DFT results

SiGe (F-43m) at a substitutional Bi doping level of 7.3×10²⁰ cm⁻³ (Si-site dopant fraction x = 3.12%) (neutral dopants arranged periodically in an ordered alloy, fixed undoped r2SCAN cell, without spin-orbit interaction) was studied in r²SCAN (remark: not checked against measurements), where its energy of the L valley above the CBM (undoped) equals 0.421 eV and its conduction valley shift (E$_{L}$ − E$_{c}$)_doped − (E$_{L}$ − E$_{c}$)_undoped equals 0.005 eV.
interstitial hydrogen near the interface between amorphous Al$_{2}$O$_{3}$ and the underlying amorphous InGaZnO$_{4}$ (amorphous InGaZnO$_{4}$ layer, 2.1 Å away from interface 1, bonded to 1 oxygen when the charge is +1 and to 1 zinc when it is -1, Fermi level at the top of the valence band of amorphous InGaZnO$_{4}$, with respect to H$_{2}$ molecules) was studied in HISS (remark: one site in one model; not checked against measurements), where its defect formation energy in charge state +1 equals -4.24 eV, its defect formation energy in charge state 0 equals 2.41 eV and its defect formation energy in charge state -1 equals 4.68 eV.
Within PBE0-D3(BJ) on r2SCAN+rVV10 geometries, the reaction Ge-S + H2O → Ge-OH + H-S of one molecule with one Ge-S bond in amorphous GeS$_{2}$ network (lowest value found among bonds of this type) (remark: barely checked against measurements; a learned potential made the glass; probably about 0.2 eV too low, to judge by coupled cluster on molecules; the attacked bond doesn't fully break) is found to have a relative TS energy ΔE$_{TS}$ (w.r.t. the gas-phase reactant and guest-free glass) of -0.19 eV.
Within RPBE on r2SCAN geometries, the recoil ejection of SiCl3 from the surface of HCl-modified H-Si(111) (originally one H on each top Si, 2.6 HCl/nm² added) (SiCl$_{3}$ with 1 Si-Si bond to the surface given a translational kick straight out along the normal, its Si starting 0.82 Å under the highest atom, in a 1.15 nm² cell at 0 K) (remark: the same calculation in r2SCAN missed its lab check on differences between elements' cohesive energies) is found to have an energy to remove a neutral SiCl$_{3}$ fragment to infinity without any relaxation of 2.23 eV.
H–N bond scission of NH* to H* + N* over Rh(211) was studied in optB88-vdW//rev-vdW-DF2 (remark: not checked against measurements), where its surface reaction energy ΔE, each adsorbate in its own cell equals -0.10 eV.
Within r2SCAN on r2SCAN+rVV10 geometries, a C atom (bonded to 3 H and N; one of 2 alike) of intact adsorbed 1,3-dimethylimidazol-2-ylidene on bare Cu(111) (coverage 1.14 per nm²) (remark: the hole is probably overscreened in this small cell) is found to have a Bader charge of C with the core hole (hole charge included) of -0.79 e and a change in adsorbate Bader electron population from the ground state to the core-hole state (overestimates electron transfer) of 0.48.
Within r2SCAN on HSE06 geometries, interstitial O in monoclinic HfO2 in P21/c (charge +1, spin 1/2, about C1 symmetry, nucleus: O with 1 O at 1.38 Å and 3 Hf at 2.17 to 2.34 Å, 1.38 Å from the atom with the most spin) (remark: in a test radical the isotropic part was over 25% off the all-electron value) is found to have a ¹⁷O hyperfine coupling (A$_{xx}$ + A$_{yy}$ + A$_{zz}$)/3 of -23.7 MHz and a uniaxial hyperfine constant b of the oxygen-17 nucleus (A∥ = a + 2b) of -28.5 MHz.
A Cl atom (bonded to Mo, and to Si of the surface; one of 2 alike) of intact adsorbed MoOCl4 on bare NiSi(010), in the setting Pnma, whose b is the shortest axis (coverage 0.89 per nm²) was studied in RPBE ΔSCF on r2SCAN+rVV10 geometries (remark: not checked against measurements; the thin slab distorts; the surface is metastable, as it has a lower form; at best metastable, as a reacted form is lower), where its chemical shift of the chlorine 2p3/2 binding energy relative to chlorine bonded to molybdenum in MoOCl$_{4}$ vapour, corrected by adding the work function of the adsorbate-free surface equals -2.14 eV.
(Y, Ta) co-doped monoclinic HfO$_{2}$ (P21/c) with 3.12% Y and 3.12% Ta on the cation sites (σ = 0, single SQS configuration, Hf$_{30}$YTaO$_{64}$) was studied in HSE06 on r2SCAN+rVV10 geometries (remark: not checked against measurements), where its energy of the highest filled state with respect to the polar Pca2_1 phase's, with the anions as the alignment reference equals 0.03 eV and its conduction band minimum relative to that of the polar Pca21 phase (aligned at the anions) equals -0.07 eV.
Within PBE0-D3(BJ)//ωB97X-D3(BJ), the gas-phase ligand exchange Ir(Me-amd)(CO)2 + BH3 → IrH(CO)2 + BH2N(C(CH3)(NCH3))(CH3) (Me-amd: N,N'-dimethylacetamidinate) (remark: not checked against measurements) is found to have a 298 K enthalpy of the transition structure for elementary step 2 of 2 on the singlet PES relative to infinitely separated reactants of -165.0 kJ mol⁻¹.
Within r2SCAN+rVV10, a freestanding (101)-oriented ZrO$_{2}$ thin film 8 cation layers thick, cut from the ferroelectric orthorhombic Pca2_1 phase (P$_{s}$ along c, 2 × (OH⁻ on the + face, H⁺ on the − face) adsorbed per cell of area 37 Å²) (remark: not checked against measurements; includes the effect of the field from its faces' net charge; it may have no barrier to the lower form; only metastable) is found to have an excess normal force per unit width per face along the 5.06 Å cell edge (positive in tension) of 1.11 N/m, an excess stress per surface transverse to the 5.06 Å cell edge (positive values tensile) of 3.88 N/m and a magnitude of the excess shear stress per face along the 5.06 Å cell edge of 1.77 N/m.
Titanium diffusion by exchange with a vacancy in cubic Al$_{3}$Sc in Pm-3m (substituting for Al, as a complex with a vacant Al site) was studied in optB86b-vdW on r2SCAN geometries (remark: not checked against measurements), where its binding energy of the solute–vacancy pair (positive values mean binding) equals 0.03 eV.
An O atom (neighbours In at 2.05 Å (which has 5 O), In at 2.08 Å (6 O), In at 2.11 Å (6 O)) in amorphous mixed oxide of indium, gallium and zinc in the atomic proportions 4:1:1 (defect-free, melt-quenched sample 3, broadened by 1 eV, energy scale aligned to the experimental peak of ZnO) was studied in r2SCAN with a full core hole (remark: such values missed their lab check; a learned potential made the glass), where its rising-edge energy at 0.25 Mb in the O K-edge absorption spectrum equals 531.45 eV, its normalized first moment of the O K-edge XAS spectrum over 528–548 eV equals 538.19 eV, its position of the 1st of 2 absorption peaks at the O K edge equals 533.2 eV and its O K-edge absorption peak energy (2nd of 2 peaks) equals 537.0 eV.
I on As's site in zinc-blende AlAs in F-43m (with the pure elements as reservoirs) was studied in HSE (remark: not checked against measurements), where its energy of defect formation with the Fermi level at the gap centre equals 1.88 eV, its ground-state defect charge for E$_{F}$ − E$_{V}$ = E$_{g}$/2 equals 2 e, its ΔE$_{f}$(q = +2) with the Fermi energy at the VBM equals -0.21 eV, its ΔE$_{f}$(q = +1) with the Fermi energy at the VBM equals 1.49 eV and its ΔE$_{f}$(q = 0) with the Fermi energy at the VBM equals 3.28 eV.
Within PBEsol on r2SCAN geometries, Hg_Zn at the (0001) I1 stacking fault in hexagonal ZnO in P6$_{3}$mc (net charge 0 e) (remark: not checked against measurements) is found to have a ΔE$_{seg}$ (site adjacent to the fault plane, nearest position, negative = segregation favored) of -0.031 eV.
a single ruthenium solute atom on a substitutional site 3.1 Å below the (100) surface of tungsten was studied in r2SCAN+rVV10 on rescaled rev-vdW-DF2 geometries (remark: the same calculation in rev-vdW-DF2 missed its lab check on pure metals), where its ΔE$_{sub}$ (Ru from Ru(s), W to W(s)) equals 0.81 eV and its seg. energy (ref. like site at depth 4.6 Å, negative favors this site) equals 0.19 eV.
A vacancy–aluminum defect pair (V$_{O}$–Al$_{Zn}$) in monoclinic InGaZnO$_{4}$ in P2/m (cation-ordered model, O sublattice site surrounded by 3 In + 1 Zn at 2.12 Å on average, spin moment 1 μB at charge +2 and 0 μB at charge +1, higher-energy local minimum at charge +1) was studied in r²SCAN (remark: one charge is never the lowest (negative U); the pair isn't bound at some charges; such values missed their lab check), where its Franck–Condon relaxation energy in charge state +2 after a vertical transition from charge state +1 equals 0.80 eV, its Huang–Rhys factor on the q = +2 potential energy surface, starting from the q = +1 structure equals 34, its effective vibrational energy ħΩ of the charge +2 state along the +2/+1 configuration coordinate equals 18 meV, its Franck–Condon relaxation energy in charge state +1 after a vertical transition from charge state +2 equals 0.57 eV, its Huang–Rhys factor on the q = +1 potential energy surface, starting from the q = +2 structure equals 21 and its effective vibrational energy ħΩ of the charge +1 state along the +2/+1 configuration coordinate equals 19 meV.
Within rev-vdW-DF2, the reaction SiH2I2* → SiH2I* + I* on Si-terminated IrSi(011) (axes b < a < c) (remark: this method missed its lab check; it probably has a faster way to split; the saddle is mainly another motion than the bond's breaking; further bonds break past the saddle) is found to have an E$_{a}$ from the adsorbed reactant of 0.22 eV and an apparent activation barrier, referenced to the gas-phase reactant of -0.53 eV.
Within r²SCAN, missing O atom near the interface of amorphous Al$_{2}$O$_{3}$ with amorphous InGa$_{3}$Zn$_{2}$O$_{8}$ (d = 6.5 Å from interface 2 into a-InGa$_{3}$Zn$_{2}$O$_{8}$, first shell 1 Ga / 2 In / 1 Zn) (remark: one site in one model; a metastable level in HSE06; the glass itself may hold the carrier; the same calculation in HSE06 missed its lab check) is found to have a +1/0 trap level above the valence band edge of amorphous InGa$_{3}$Zn$_{2}$O$_{8}$ of 1.14 eV.
Within rev-vdW-DF2//r2SCAN+rVV10, NH3 adsorbed on a full inhibitor layer of aniline (bound by aniline → C6H6N* + ½ H2; 1.9 per nm²) on bare ruthenium(0001) (slab cell with a surface area of 1.57 nm²) (remark: r2SCAN+rVV10 missed its lab check on layers' densities and losses) is found to have a non-dissociative adsorption energy (negative if bound) of -0.86 eV.
interstitial H near the interface of Al2O3 on 4H-SiC(0001) (3.7 Å into the amorphous Al2O3 from interface 1, the Si face, (0001), of 4H-SiC against Al2O3, bonded to 1 O at charge +1, bonded to 2 Al at charge -1) was studied in HISS (remark: one site in one model; a metastable level in HSE06; its depth differs with its charge; the same calculation in HSE06 missed its lab check), where its ε(0/-1) − E$_{VBM}$, 4H-SiC equals 0.75 eV.
Within optB88-vdW//rev-vdW-DF2, Mo(NH)(CO)* → Mo(CO)* + NH* on the Mo/N-terminated β-Mo$_{2}$N(001) surface (remark: this method puts whole depositions too far uphill) is found to have a surface reaction energy ΔE, each adsorbate in its own cell of 0.42 eV.
cubic VRh$_{3}$ in Pm-3m (relaxed using the r2SCAN functional) was studied in r2SCAN with spin–orbit coupling, where its v$_{F}$ (Fermi-surface average) equals 5.99 ×10⁵ m/s.
the gas-phase reaction Co(CH$_{2}$CHCH$_{2}$)(CO)$_{3}$ + HCOOH → Co(HCOO)(CO)$_{3}$ + CH$_{3}$CHCH$_{2}$ was studied in transition-state theory with Eckart tunneling on ωB97M-V//ωB97X-D3(BJ) (remark: this method missed its lab check on rates; needs a change of spin, so may be far slower), where its log10 of the high-pressure-limit rate constant (cm³ molecule⁻¹ s⁻¹) for the triplet pathway at 100 °C equals -21.7, its log10 of the high-pressure-limit rate constant (cm³ molecule⁻¹ s⁻¹) for the triplet pathway at 200 °C equals -19.8, its log10 of the high-pressure-limit rate constant (cm³ molecule⁻¹ s⁻¹) for the triplet pathway at 300 °C equals -18.5 and its log10 of the high-pressure-limit rate constant (cm³ molecule⁻¹ s⁻¹) for the triplet pathway at 400 °C equals -17.6.